trigonal BaPdPO6 [P312, No. 149] by BLYP -> formation energy -1.64 eV per atom
Ti2Si2MoC5 [P3m1], P3m1 order with 0% unlike pairs by r²SCAN -> density of states within about 0.4 eV of the Fermi level 0.374 states/eV per atom, energy relative to the P3m1 order with 25% unlike pairs 34.29 meV/atom
tetragonal WFe3Si2 [P4/mmm, No. 123] by r²SCAN -> calculated band gap 0.00 eV
Mn3CuAl4 [Pmmm], +1.2% biaxial strain in the (001) plane by PBEsol+DMFT -> largest lasting moment of a d shell in the paramagnet 2.064 μB, largest instantaneous moment of a d shell 2.618 μB
trigonal Pb3Mg3S2Se4 [P-3m1, No. 164] by HSE -> calculated smallest direct gap 1.349 eV
tetragonal Mn2AlZn [P4/mmm, No. 123] by DFT-LDA -> density of states within about 0.2 eV of the Fermi level 0.672 states/eV per atom, mean Fermi velocity 3.217 10⁵ m/s, spin polarisation near the Fermi level -11.96 %, largest spin moment on one atom 2.254 μB
cubic RhCo2 [Fd-3m, No. 227] by BEEF-vdW -> density of states within about 0.2 eV of the Fermi level 1.181 states/eV per atom, spin polarisation near the Fermi level -80.33 %, shear modulus (Hill average) 86.41 GPa, Young's modulus (Hill average) 226.7 GPa, elastic constant C11 303.4 GPa, elastic constant C12 149.1 GPa
tetragonal NiNb2O6 [P42/mnm, No. 136] by r²SCAN -> largest spin moment on one atom 1.659 μB, energy relative to the Cmmm order -35.67 meV/atom